Crystal & System & Functional & Remark & Mean reaction energy (from zero up to this coverage) [eV] \\
\hline
initially bare TiN(100), after adsorbing 11.2 S per nm² & reaction S(g) → S(surface), 0.71 nm² cell & r2SCAN+rVV10 & not checked against measurements; a rebuilt layer, which a real surface needn't reach & -3.67 \\